First-principles data

Within HSE06, a Si dangling bond (backed by two N and one O) with added H near the interface of Si2N2O on Si(001) (3.5 Å into the amorphous Si2N2O from interface 1) (remark: one site in one model; a lower structure may be missing; not checked against measurements) is found to have a binding energy (positive if bound) relative to interstitial H 4.5 Å into the amorphous Si2N2O (Fermi level at the VBM of Si) of 0.48 eV, a binding energy (positive if bound) relative to interstitial H 4.5 Å into the amorphous Si2N2O (Fermi level at mid-gap of Si) of 1.04 eV and a binding energy (positive if bound) relative to interstitial H 4.5 Å into the amorphous Si2N2O (Fermi level at the CBM of Si) of 1.60 eV.